H2O adsorbate on the clean (111) surface of rhodium, intact molecule, surface coverage 1.01 nm^-2 / vdW-DF2 / length of the shortest adsorbate-to-surface O-Rh bond 2.41 Å
SiI3* dissociation into SiI2* + I* on ScSi(010) (Sc/Si termination, c < a < b setting) / harmonic transition-state theory on rev-vdW-DF2 (remark: this method missed its lab check on barriers; the program warned about an electronic state; the saddle is mainly another motion than the bond's breaking; a reactant or product has no intact minimum; further bonds break past the saddle) / base-10 logarithm of the forward reaction rate constant in s⁻¹ at 200 °C 9.7 / base-10 logarithm of the forward reaction rate constant in s⁻¹ at 300 °C 10.2 / base-10 logarithm of the forward reaction rate constant in s⁻¹ at 400 °C 10.5